Calculated properties

alpha-aluminum oxide (R-3c), Ga(Al)–N(O) pair, charge +2, spin 1/2, about C1 symmetry, nucleus: N with 1 O at 1.44 Å and 3 Al at 1.96 to 2.10 Å, part of the defect and with the most spin by r2SCAN on HSE06 geometries => ¹⁴N NQCC -7.58 MHz, Voronoi spin population of the atom 0.706 electrons
wurtzite AlN (P63mc), Ga on Al's site next to a vacancy of N, charge 0, spin 1/2, about C1 symmetry, nucleus: N with 4 Al at 1.87 to 1.89 Å, 4.44 Å from the atom with the most spin by r2SCAN on HSE06 geometries => ¹⁴N NQCC 0.17 MHz, Voronoi spin population of the atom 0.042 electrons
hexagonal boron nitride, C(B)–V(B) pair, at the measured lattice, charge 0, spin 1, about Cs symmetry, nucleus: N with 2 B at 1.39 to 1.41 Å, 2.73 Å from the atom with the most spin by r2SCAN on HSE06 geometries (remark: not fully relaxed) => ¹⁴N NQCC 3.24 MHz, Voronoi spin population of the atom 0.730 electrons
Si2N2O (Cmc21), F on O's site next to O on N's site, charge +1, spin 1/2, about C1 symmetry, nucleus: N with 3 Si at 1.71 to 1.74 Å, 1.71 Å from the atom with the most spin by r2SCAN on HSE06 geometries (remark: this charge is never the stable one) => ¹⁴N NQCC -2.13 MHz, Voronoi spin population of the atom 0.044 electrons
beta-Si3N4 (P63/m), B on Si's site next to Mg on Si's site, charge -2, spin 1/2, about Cs symmetry, nucleus: N with 1 B at 1.60 Å and 2 Si at 1.72 to 1.73 Å, 2.52 Å from the atom with the most spin, mean of 2 alike by r2SCAN on HSE06 geometries => ¹⁴N NQCC -2.44 MHz, Voronoi spin population of the atom 0.040 electrons
gallium(III) nitride, Fe(Ga)–Be(i) pair, charge +1, spin 2, about Cs symmetry, nucleus: N with 1 Be at 1.65 Å, 3 Ga at 1.98 to 2.03 Å and 1 Fe at 2.19 Å, 2.19 Å from the atom with the most spin, mean of 2 alike by HSE06 (remark: the sign means little, as η is near 1) => ¹⁴N NQCC -0.89 MHz, η 0.96
zinc(II) oxide, Ag(Zn)–N(O) pair, charge 0, spin 1, about C1 symmetry, nucleus: N with 3 Zn at 1.97 to 2.08 Å and 1 Ag at 2.02 Å, part of the defect and with the most spin by r2SCAN on HSE06 geometries (remark: the ground state is unsure) => ¹⁴N NQCC -3.73 MHz, Voronoi spin population of the atom 0.894 electrons
IGZO (P2/m), N(i) center, Ga and Zn ordered in rows, charge 0, spin 1/2, about Cs symmetry, nucleus: N with 1 O at 1.34 Å, 1 Ga at 1.91 Å and 1 In at 2.18 Å, part of the defect and with the most spin by r2SCAN on HSE06 geometries => ¹⁴N NQCC -5.10 MHz, Voronoi spin population of the atom 0.739 electrons
MgO (Fm-3m), Li on Mg's site next to N on O's site, charge +1, spin 1/2, about C1 symmetry, nucleus: N with 1 O at 1.44 Å, 1 Li at 1.90 Å and 3 Mg at 2.01 to 2.32 Å, part of the defect and with the most spin by r2SCAN on HSE06 geometries (remark: this charge is never the stable one) => ¹⁴N NQCC -8.76 MHz, Voronoi spin population of the atom 0.705 electrons
rutile germania (P42/mnm), N(O)–Si(Ge) pair, charge 0, spin 1/2, about C2v symmetry, nucleus: N with 1 Si at 1.89 Å and 2 Ge at 1.93 Å, part of the defect and with the most spin by r2SCAN on HSE06 geometries => ¹⁴N NQCC 3.73 MHz, Voronoi spin population of the atom 0.874 electrons
ordered Hf0.5Zr0.5O2 (Pc), Al(Zr)–N(O) pair, polar orthorhombic phase, Hf and Zr in alternate (001) planes, charge +3, spin 1/2, on the O site with 1 Hf and 2 Zr at a mean 2.11 Å, about C1 symmetry, nucleus: N with 2 O at 1.32 to 1.35 Å and 1 Al at 1.94 Å, part of the defect and with the most spin by r2SCAN on HSE06 geometries => ¹⁴N NQCC 4.85 MHz, Voronoi spin population of the atom 0.565 electrons